Task: estimate the r2SCAN+rVV10 shifted to the HSE06 gap result for Ca1 Hf1 K2 Se4 (P2/m).
Answer: refractive index extrapolated to infinite wavelength 2.38, electronic dielectric constant 5.65, n at 589 nm 2.59, optical birefringence (λ → ∞) 0.190, optical birefringence at 589 nm 0.301 and photon energy hν at the 1 per micron onset of direct absorption 1.93 eV

Q: What does r2SCAN+U shifted to the HSE06 gap give for Ni1 O6 Pd1 Y2 (C2/m)?
A: The refractive index extrapolated to infinite wavelength is 2.45, the electronic dielectric constant is 5.99, the n at 589 nm is 2.63, the optical birefringence (λ → ∞) is 0.082, the optical birefringence at 589 nm is 0.093 and the νd is 9.0.